Relaxed structures from a DFT study of As on Al's site at the As core of the 30° Shockley partial in AlAs (F-43m)

They can include metastable forms and reference structures, such as a clean host or a free molecule. Learned potentials proposed many of the starting structures, and made any amorphous part.

The defect in the dipole's cell (Al287As289, charge -2), relaxed in r2SCAN:
576
Lattice="21.4726 -19.6914 0.9582 20.3661 19.6914 -0.876 0 0 16.0645" pbc="T T T"
As 12.514 9.413 -0.375
Al 14.849 10.226 -0.251
Al 28.775 10.261 -0.304
As 17.224 6.145 -0.208
As 24.193 6.139 -0.174
Al 19.547 6.957 -0.172
Al 26.504 6.959 -0.227
As 19.521 9.415 -0.181
As 26.472 9.414 -0.227
Al 21.843 10.235 -0.173
As 14.874 12.69 -0.223
Al 24.166 13.52 -0.156
Al 24.262 3.682 -0.121
As 21.847 12.693 -0.13
Al 17.208 13.508 -0.144
As 17.265 15.967 -0.05
As 24.196 15.977 -0.066
Al 19.599 16.804 -0.021
Al 13.018 -2.919 0.21
Al 26.906 -2.865 0.221
As 29.341 -6.961 0.387
Al 10.757 -6.304 0.426
As 10.788 -3.904 0.391
As 31.688 -3.602 0.373
Al 31.669 -6.089 0.477
As 8.408 -6.992 0.613
Al 6.144 -2.868 0.776
Al 34.042 -2.821 0.834
As 6.251 -0.407 1.057
As 41.237 -0.424 1.093
Al 3.976 0.421 1.05
Al 38.951 0.412 1.146
As 34.202 -0.376 1.234
As 4.228 2.875 1.25
Al 6.606 3.594 1.34
As 6.668 6.081 1.422
As 9.61 -0.591 1.486
Al 34.54 3.752 1.482
As 34.583 6.201 1.513
As 32.232 3.023 1.638
Al 9.006 6.904 1.563
Al 11.343 10.253 1.612
As 11.451 2.784 1.672
As 13.709 6.129 1.706
Al 29.955 7.017 1.66
As 29.943 9.459 1.679
Al 13.762 3.663 1.778
Al 27.723 3.688 1.83
As 20.718 6.141 1.842
As 27.665 6.148 1.774
Al 16.038 6.95 1.788
Al 23.034 6.961 1.835
As 16.023 9.412 1.769
As 23.005 9.418 1.83
Al 18.351 10.229 1.825
Al 25.321 10.244 1.791
As 25.322 12.7 1.832
As 30.076 -0.431 1.92
Al 11.798 0.331 1.933
As 18.473 2.867 1.881
As 25.422 2.86 1.893
Al 20.785 3.683 1.897
As 18.364 12.689 1.866
Al 20.689 13.512 1.887
As 16.353 -0.416 2.034
As 23.259 -0.422 2.032
Al 18.636 0.411 2.021
Al 25.562 0.403 2.002
As 20.73 15.97 1.979
Al 23.052 16.807 1.964
As 18.746 -16.815 2.22
Al 21.065 -15.986 2.191
Al 21.14 -6.148 2.242
As 14.161 -3.714 2.235
As 21.083 -3.691 2.165
Al 16.449 -2.873 2.164
Al 23.398 -2.878 2.176
As 21.139 -13.525 2.257
Al 16.526 -12.687 2.309
Al 23.466 -12.708 2.273
As 16.532 -10.233 2.323
As 23.491 -10.247 2.288
Al 18.845 -9.419 2.281
Al 25.824 -9.448 2.343
As 18.825 -6.962 2.252
As 25.814 -6.983 2.3
Al 14.193 -6.166 2.308
As 28.096 -3.695 2.27
Al 9.614 -2.934 2.308
Al 30.417 -2.834 2.308
Al 32.205 0.671 2.307
Al 11.907 -9.467 2.439
As 11.907 -7.037 2.438
Al 28.14 -6.156 2.37
As 30.495 -10.299 2.474
As 32.836 -6.955 2.516
Al 7.264 -6.142 2.643
Al 35.179 -6.164 2.733
As 7.294 -3.688 2.738
As 35.232 -3.702 2.823
Al 37.586 -2.888 2.924
As 2.786 -0.42 3.01
As 37.799 -0.433 3.134
Al 0.512 0.42 3.052
Al 35.502 0.372 3.227
As 7.651 0.196 3.269
As 7.798 2.755 3.386
As 35.655 2.855 3.45
Al 33.432 7.007 3.542
Al 10.211 3.529 3.641
As 10.174 6.035 3.595
As 12.509 9.403 3.642
Al 31.141 3.832 3.679
As 31.102 6.264 3.666
Al 12.503 6.919 3.692
Al 28.784 10.267 3.702
As 14.964 2.86 3.818
As 28.887 2.862 3.827
As 17.221 6.138 3.809
As 24.197 6.142 3.841
Al 19.544 6.953 3.844
Al 26.506 6.97 3.786
As 19.52 9.412 3.834
As 26.477 9.425 3.787
Al 14.843 10.226 3.766
Al 21.842 10.233 3.842
As 14.864 12.694 3.796
As 21.953 2.86 3.916
Al 17.283 3.678 3.871
Al 24.258 3.683 3.894
As 21.846 12.691 3.883
Al 17.199 13.508 3.876
Al 24.165 13.52 3.855
As 24.194 15.975 3.942
As 12.855 -0.437 4.036
As 19.794 -0.415 4.042
As 26.69 -0.423 4.043
Al 15.136 0.403 4.001
Al 22.092 0.404 4.028
Al 28.991 0.384 3.965
As 17.25 15.969 3.976
Al 19.582 16.805 4.002
As 22.208 -16.809 4.195
Al 17.591 -15.994 4.241
Al 24.545 -15.98 4.216
As 17.608 -3.691 4.184
As 24.577 -3.702 4.207
Al 12.976 -2.89 4.225
Al 19.911 -2.871 4.162
Al 26.897 -2.872 4.245
As 17.666 -13.528 4.303
As 24.624 -13.521 4.284
Al 19.982 -12.705 4.271
As 20.001 -10.244 4.288
Al 15.374 -9.418 4.341
Al 22.323 -9.429 4.292
As 15.354 -6.967 4.317
As 22.308 -6.969 4.26
Al 24.634 -6.161 4.291
Al 17.66 -6.145 4.259
Al 26.975 -12.751 4.368
As 27.002 -10.274 4.363
As 13.069 -10.244 4.437
As 29.344 -6.961 4.401
Al 10.726 -6.175 4.422
As 10.698 -3.736 4.364
As 31.701 -3.595 4.384
Al 29.333 -9.444 4.459
Al 31.672 -6.087 4.491
As 8.412 -6.98 4.618
Al 34.077 -2.854 4.837
Al 6.135 -2.847 4.793
Al 32.274 0.671 4.895
Al 3.895 0.444 5.041
As 41.19 -0.421 5.128
As 6.124 -0.406 5.196
Al 38.9 0.41 5.185
As 34.407 -0.445 5.271
As 4.223 2.887 5.264
Al 6.614 3.594 5.401
As 6.666 6.084 5.423
Al 34.563 3.757 5.481
As 34.593 6.204 5.529
Al 9.007 6.9 5.575
Al 11.343 10.253 5.626
As 11.439 2.799 5.708
As 32.274 3.002 5.659
As 13.705 6.128 5.724
Al 29.951 7.034 5.69
As 29.939 9.475 5.7
As 9.395 -0.521 5.789
Al 13.753 3.661 5.799
Al 27.715 3.695 5.819
As 27.662 6.156 5.786
Al 16.035 6.948 5.802
Al 23.031 6.955 5.85
As 16.023 9.411 5.782
As 23.001 9.412 5.845
Al 18.351 10.226 5.84
Al 25.316 10.236 5.806
As 25.309 12.688 5.846
As 18.467 2.864 5.898
As 25.415 2.862 5.906
Al 20.781 3.678 5.915
As 20.715 6.136 5.858
As 18.366 12.686 5.878
Al 20.69 13.511 5.9
As 16.309 -0.413 6.03
As 30.272 -0.365 5.963
Al 11.622 0.342 6.02
Al 18.606 0.407 6.025
Al 25.53 0.404 6.031
As 20.733 15.969 5.989
Al 23.054 16.811 5.972
As 23.237 -0.425 6.057
As 18.731 -16.817 6.237
Al 21.052 -15.985 6.209
As 14.133 -3.697 6.245
As 21.079 -3.693 6.186
Al 16.426 -2.868 6.177
Al 23.393 -2.88 6.195
As 21.136 -13.523 6.274
Al 16.532 -12.683 6.324
Al 23.463 -12.705 6.292
As 16.534 -10.229 6.342
As 23.493 -10.243 6.304
Al 18.847 -9.418 6.299
As 18.824 -6.962 6.272
As 25.823 -6.974 6.313
Al 14.18 -6.148 6.321
Al 21.138 -6.149 6.26
As 28.122 -3.674 6.282
Al 30.448 -2.797 6.321
Al 11.895 -9.425 6.445
Al 25.827 -9.441 6.354
As 11.879 -6.982 6.426
Al 28.152 -6.142 6.383
Al 9.536 -2.867 6.38
As 30.496 -10.302 6.487
As 32.833 -6.955 6.533
Al 7.253 -6.168 6.649
As 7.259 -3.732 6.744
Al 35.175 -6.163 6.76
As 35.219 -3.7 6.866
Al 37.571 -2.881 6.953
As 2.767 -0.418 7.028
Al 0.502 0.422 7.07
As 37.75 -0.422 7.195
Al 7.599 0.311 7.176
Al 35.454 0.433 7.314
As 7.822 2.791 7.411
As 35.655 2.892 7.479
As 10.184 6.072 7.616
Al 33.427 7.011 7.551
Al 10.188 3.58 7.655
Al 31.119 3.769 7.67
As 31.111 6.219 7.67
Al 12.51 6.935 7.709
As 12.514 9.415 7.658
Al 28.778 10.272 7.72
As 14.959 2.859 7.836
As 28.853 2.887 7.832
As 17.218 6.139 7.825
Al 26.504 6.963 7.804
As 26.475 9.419 7.804
Al 14.85 10.227 7.781
As 14.874 12.691 7.81
Al 29.026 0.437 7.915
As 21.952 2.858 7.934
Al 17.276 3.678 7.887
Al 24.26 3.681 7.912
As 24.193 6.139 7.859
Al 19.541 6.952 7.86
As 19.519 9.411 7.85
Al 21.84 10.232 7.858
As 21.844 12.689 7.899
Al 17.208 13.508 7.89
Al 24.162 13.519 7.869
As 26.728 -0.414 8.028
Al 15.117 0.399 8.016
Al 22.07 0.401 8.048
As 17.265 15.967 7.985
As 24.191 15.973 7.955
Al 19.598 16.803 8.017
As 12.836 -0.428 8.058
As 19.767 -0.416 8.054
As 22.203 -16.807 8.208
Al 24.541 -15.982 8.232
As 17.591 -3.688 8.197
As 24.587 -3.697 8.219
Al 12.951 -2.878 8.245
Al 19.898 -2.872 8.177
Al 17.598 -15.987 8.265
As 17.67 -13.524 8.321
As 24.624 -13.521 8.301
Al 19.985 -12.704 8.291
As 20.007 -10.243 8.304
Al 22.327 -9.427 8.309
As 15.341 -6.962 8.329
As 22.314 -6.968 8.275
Al 24.639 -6.158 8.304
Al 17.65 -6.144 8.274
Al 26.908 -2.865 8.252
Al 26.973 -12.742 8.374
As 27 -10.268 8.374
As 13.054 -10.229 8.442
Al 15.366 -9.415 8.355
As 29.342 -6.962 8.416
Al 10.718 -6.163 8.441
As 10.677 -3.732 8.392
As 31.689 -3.602 8.405
Al 29.333 -9.444 8.471
Al 31.669 -6.089 8.508
As 8.407 -6.981 8.632
Al 6.138 -2.868 8.792
Al 34.042 -2.822 8.868
Al 3.946 0.429 9.031
As 6.194 -0.42 9.053
As 41.226 -0.426 9.157
Al 38.944 0.412 9.195
As 34.203 -0.377 9.271
As 4.238 2.884 9.271
Al 6.618 3.649 9.377
As 6.661 6.125 9.439
Al 34.54 3.752 9.513
As 34.585 6.2 9.541
Al 9.007 6.92 9.592
Al 11.347 10.26 9.644
As 11.436 2.81 9.713
As 32.232 3.025 9.67
As 13.708 6.133 9.741
Al 29.956 7.026 9.69
As 29.94 9.469 9.708
Al 13.749 3.665 9.814
As 27.666 6.152 9.805
Al 16.037 6.95 9.82
As 16.025 9.414 9.801
Al 25.314 10.234 9.821
As 9.433 -0.527 9.895
As 18.461 2.862 9.913
As 25.423 2.861 9.924
Al 20.776 3.676 9.93
Al 27.724 3.691 9.861
As 20.712 6.135 9.874
Al 23.028 6.954 9.867
As 22.998 9.411 9.861
Al 18.353 10.23 9.857
As 18.368 12.691 9.898
As 25.307 12.686 9.861
Al 20.694 13.515 9.918
As 30.077 -0.431 9.951
Al 18.588 0.405 10.044
Al 25.563 0.404 10.031
As 20.745 15.974 10.011
Al 23.071 16.814 9.991
As 16.285 -0.413 10.054
As 23.261 -0.424 10.057
Al 11.629 0.355 10.058
Al 21.061 -15.985 10.228
As 21.083 -3.693 10.193
Al 16.415 -2.868 10.194
Al 23.399 -2.88 10.206
As 18.743 -16.816 10.255
As 21.14 -13.524 10.293
Al 16.527 -12.687 10.34
Al 23.467 -12.707 10.311
As 23.492 -10.246 10.323
Al 18.847 -9.42 10.312
As 18.826 -6.964 10.28
As 25.815 -6.98 10.33
Al 14.173 -6.145 10.338
Al 21.141 -6.15 10.273
As 14.117 -3.694 10.262
As 28.098 -3.695 10.301
Al 30.418 -2.833 10.34
Al 32.205 0.672 10.34
As 16.534 -10.234 10.351
Al 25.825 -9.444 10.37
Al 28.142 -6.156 10.4
Al 9.533 -2.86 10.415
As 30.498 -10.286 10.505
Al 11.89 -9.416 10.461
As 11.867 -6.968 10.45
As 32.839 -6.949 10.549
Al 7.251 -6.176 10.663
Al 35.182 -6.161 10.767
As 7.261 -3.743 10.751
As 35.235 -3.699 10.858
Al 37.589 -2.888 10.96
Al 7.528 0.369 11.026
As 2.838 -0.414 11.052
Al 0.55 0.417 11.098
As 37.798 -0.433 11.181
Al 35.502 0.372 11.266
As 7.802 2.824 11.394
As 35.656 2.855 11.483
As 10.183 6.073 11.632
Al 33.43 7.011 11.562
Al 10.179 3.58 11.651
Al 31.14 3.834 11.71
As 31.101 6.267 11.696
Al 12.51 6.935 11.726
As 12.515 9.415 11.675
Al 28.783 10.261 11.737
As 17.218 6.136 11.842
Al 26.505 6.968 11.817
As 26.475 9.422 11.819
Al 14.849 10.233 11.798
As 14.871 12.7 11.829
As 14.956 2.855 11.852
As 21.952 2.859 11.946
As 28.887 2.863 11.858
Al 17.277 3.675 11.905
Al 24.258 3.681 11.924
As 24.195 6.139 11.872
Al 19.541 6.951 11.877
As 19.52 9.411 11.866
Al 21.842 10.233 11.874
As 21.85 12.692 11.915
Al 17.206 13.512 11.909
Al 24.17 13.519 11.887
As 19.794 -0.418 12.047
Al 22.092 0.402 12.048
Al 28.991 0.384 11.995
As 17.261 15.973 12.009
As 24.211 15.977 11.976
Al 19.598 16.806 12.034
As 12.811 -0.437 12.109
As 26.69 -0.423 12.073
Al 15.11 0.397 12.055
As 22.217 -16.81 12.226
Al 24.558 -15.991 12.243
As 17.604 -3.693 12.199
As 24.579 -3.704 12.238
Al 19.908 -2.873 12.185
Al 17.592 -15.994 12.276
As 17.667 -13.529 12.335
As 24.63 -13.526 12.319
Al 19.984 -12.707 12.306
As 20.004 -10.245 12.32
Al 22.325 -9.429 12.325
As 15.351 -6.97 12.332
As 22.31 -6.97 12.292
Al 24.636 -6.163 12.324
Al 17.658 -6.148 12.283
Al 12.956 -2.887 12.277
Al 26.898 -2.872 12.276
Al 26.972 -12.728 12.393
As 27 -10.257 12.394
As 13.064 -10.238 12.442
Al 15.373 -9.42 12.364
As 29.345 -6.955 12.434
As 10.662 -3.707 12.438
As 31.701 -3.592 12.417
Al 29.335 -9.435 12.491
Al 10.708 -6.158 12.475
Al 31.673 -6.083 12.523
As 8.403 -6.987 12.652
Al 6.169 -2.885 12.801
Al 34.077 -2.852 12.87
Al 32.27 0.673 12.928
As 6.342 -0.43 13.033
Al 4.052 0.414 13.058
As 41.219 -0.421 13.168
Al 38.92 0.411 13.222
As 34.401 -0.444 13.306
As 4.256 2.876 13.289
Al 6.621 3.661 13.382
Al 34.561 3.758 13.51
As 6.665 6.131 13.455
As 34.591 6.205 13.551
Al 9.01 6.922 13.609
As 11.413 2.79 13.729
As 32.273 3.004 13.69
Al 29.95 7.029 13.723
As 29.938 9.47 13.735
Al 11.347 10.261 13.659
Al 13.746 3.65 13.83
As 13.702 6.121 13.757
As 27.66 6.153 13.818
Al 16.033 6.945 13.835
As 16.023 9.409 13.815
Al 25.314 10.229 13.84
As 18.474 2.864 13.928
As 25.415 2.861 13.937
Al 20.786 3.68 13.945
Al 27.714 3.693 13.85
As 20.716 6.138 13.89
Al 23.032 6.954 13.882
As 22.999 9.41 13.878
Al 18.353 10.227 13.872
As 18.371 12.688 13.911
As 25.303 12.68 13.884
Al 20.697 13.514 13.933
As 16.363 -0.422 14.034
As 30.268 -0.365 13.996
Al 18.644 0.408 14.041
As 20.749 15.974 14.023
Al 23.076 16.814 14.007
As 23.236 -0.426 14.081
Al 25.53 0.403 14.059
Al 21.063 -15.989 14.241
As 21.079 -3.693 14.21
Al 16.445 -2.877 14.201
Al 23.394 -2.881 14.223
Al 11.71 0.363 14.153
As 18.739 -16.816 14.27
As 21.14 -13.526 14.308
Al 23.468 -12.708 14.325
As 23.495 -10.245 14.339
Al 18.846 -9.418 14.328
As 18.824 -6.963 14.297
As 25.823 -6.974 14.349
Al 14.191 -6.171 14.346
Al 21.138 -6.149 14.289
As 14.156 -3.722 14.259
As 28.121 -3.673 14.315
Al 16.531 -12.684 14.353
As 16.533 -10.231 14.368
Al 25.828 -9.442 14.393
As 11.894 -7.021 14.438
Al 28.151 -6.141 14.417
Al 30.447 -2.796 14.353
As 30.499 -10.286 14.522
Al 11.901 -9.456 14.463
As 32.836 -6.948 14.566
Al 9.574 -3.052 14.551
Al 7.249 -6.194 14.689
Al 35.178 -6.16 14.791
As 7.247 -3.756 14.791
As 35.222 -3.697 14.897
Al 37.574 -2.879 14.982
As 2.87 -0.415 15.048
As 9.636 -0.657 15.051
Al 0.574 0.415 15.091
Al 7.437 0.381 15.121
As 37.75 -0.42 15.22
Al 35.454 0.437 15.344
As 7.803 2.821 15.401
As 35.655 2.896 15.509
As 10.181 6.068 15.647
Al 33.43 6.997 15.58
Al 10.19 3.576 15.687
Al 31.117 3.766 15.703
As 31.111 6.214 15.703
Al 12.509 6.932 15.742
Al 29.023 0.435 15.948
As 14.977 2.861 15.864
As 28.851 2.885 15.865
Al 17.291 3.687 15.917
Al 15.266 0.412 16.043
As 21.956 2.859 15.965
As 13.037 -0.461 16.067
As 19.786 -0.416 16.082
As 26.723 -0.414 16.062
Al 22.084 0.401 16.078
As 22.22 -16.812 16.238
As 17.606 -3.693 16.224
Al 19.909 -2.871 16.206
Al 17.6 -15.986 16.296
Al 24.558 -15.994 16.255
As 24.631 -13.531 16.333
Al 19.984 -12.703 16.321
As 20.004 -10.242 16.336
Al 22.325 -9.426 16.34
As 22.312 -6.966 16.307
Al 24.637 -6.158 16.339
Al 17.657 -6.149 16.303
As 24.584 -3.697 16.252
As 17.667 -13.522 16.352
Al 26.977 -12.749 16.421
As 27.001 -10.273 16.417
Al 15.369 -9.426 16.385
As 15.351 -6.974 16.357
As 13.06 -10.248 16.467
Al 29.333 -9.442 16.509
